Computed values

the (130) twin boundary in the C54 phase of TiSi2 (with a the shortest axis and c the longest) was studied in r2SCAN + Landauer transport (remark: this method missed its lab check on pure metals' clean boundaries), where its specific resistance equals 2.01 fΩ m², its mean electron reflection probability equals 55.7 % and its Landauer conductance per area equals 0.2768 ×10¹⁵ S/m².
Within transition-state theory on HSE06-D3(BJ)//r2SCAN+rVV10, the reaction O-H* + Ru(tmm)(CO)3 → O-Ru(CO)3(tmm·H)* (Ru(tmm)(CO)3 = tricarbonyl(trimethylenemethane)ruthenium) at a full inhibitor layer of acetylacetone (enol) (bound by Hacac + OH* → C5H7O2* + H2O; 2.8 per nm²), less one molecule per cell, on Cu2O(100) with a bridging OH density of 5.6 nm⁻², as a model of the native oxide on Cu (cell footprint 1.43 nm², gas pressure set to 10 Pa) (remark: not checked against measurements; with estimated vibrations) is found to have a Arrhenius activation energy of the reaction from the adsorbed state (250 °C) of 1.43 eV, a log10 of the rate constant of the reaction from the adsorbed state in s⁻¹ (250 °C) of -0.9, a log10 of the reverse rate constant in s⁻¹ (250 °C) of 8.1 and a log10 of the forward rate per site in s⁻¹, ignoring the reverse reaction (250 °C) of -8.5.
Within r2SCAN+rVV10, zinc blende GaN doped with 4.17% Gd on the cation sites (zero stress, one Ga46Gd2N48 special quasirandom structure (SQS)) is found to have a mean Bader charge of Ga of 1.65 e, a mean Bader charge of Gd of 1.89 e and a mean Bader charge of N of -1.66 e.
Co in No. 194 (stretched along [2-1-10] with all other stress components relaxed to a constant 4 GPa hydrostatic pressure, stress and strain in excess of their hydrostatic values) was studied in GGA-PBEsol, where its transverse strain (perpendicular to the load and to [0001], at 10% tensile strain) equals -4.6 %.
HexSH adsorbed on β-Si3N4(0001) with 6.0 F and 6.0 NH per nm² (adsorbed as the whole molecule, 0.67 per square nanometre) was studied in r2SCAN+rVV10, where its deformation energy of the surface equals 0.02 eV, its deformation energy of the adsorbate equals 0.03 eV, its interaction energy of the deformed adsorbate and surface equals -0.72 eV and its nonlocal dispersion term of the adsorption energy equals -0.42 eV.
AlPtHf in No. 190 (r²SCAN geometry) was studied in GGA-PBEsol, where its mean Fermi velocity equals 2.45 ×10⁵ m/s.
Within r2SCAN+rVV10, antipolar orthorhombic (Pbca) ZrO2 with Al on 6.25% of the cation sites and F on 3.12% of the anion sites (stress-free, one quasi-random Zr30Al2O62F2 cell) is found to have an effective coordination number of Al of 5.8, a mean bond length of Al of 1.956 Å, an effective coordination number of Zr of 6.8, a mean bond length of Zr of 2.145 Å, an effective coordination number of O of 3.4 and a mean bond length of O of 2.131 Å.
Within ωB97M-V//ωB97X-D3(BJ), gas-phase fragmentation of the RuOF3⁻ anion to O⁻ and neutral RuF3 (remark: not checked against measurements; unsure, as CCSD(T) disagrees; a ground state's spin is unsure) is found to have a dissociation energy at 0 K of 5.95 eV.
Within LAK ΔSCF on r2SCAN geometries, a Ga atom (neighbours O at 1.90, 1.90, 1.91 and 1.96 Å; H at 1.90 Å; nearest metal Ga at 3.10 Å; 1.9 Å from the defect) at an O vacancy holding one H (charge +1; as H on metal; the missing O was bonded to 1 In and 2 Ga; nearest metals Ga at 1.9 Å, Ga at 2.1 Å, In at 2.3 Å, Zn at 2.8 Å and Zn at 3.1 Å) in amorphous-phase InGaZnO4 (remark: not checked against measurements; a learned potential made the glass; includes a lasting rearrangement of the glass; without the cell's charged background, about 0.2 eV higher per unit of positive charge) is found to have a core-level Ga 2p binding-energy shift (relative to its element's mean in the defect-free film) of 0.06 eV.
Within r2SCAN-D4//ωB97X-D3(BJ), the gas-phase dissociation TiEtCl3 → TiCl3 + C2H5 (remark: not checked against measurements) is found to have a bond dissociation energy at 0 K of 2.16 eV.
H bound to a monovacancy in Os in No. 194 was studied in r²SCAN (remark: not checked against measurements), where its log10 of the vacancies per host atom needed to trap half of the H (100 °C) equals -13.0, its log10 of the vacancies per host atom needed to trap half of the H (400 °C) equals -7.3 and its log10 of the vacancies per host atom needed to trap half of the H (800 °C) equals -4.7.
Ni2LaSi in No. 166 was studied in r2SCAN + Boltzmann transport (remark: this method missed its lab check), where its electron mean free path at 295 K, as ρλ over the phonon-limited resistivity (along a) equals 7.58 nm, its electron mean free path at 295 K, as ρλ over the phonon-limited resistivity (along c) equals 5.54 nm, its current-weighted electron mean free path at 295 K (along a) equals 8.42 nm and its current-weighted electron mean free path at 295 K (along c) equals 6.39 nm.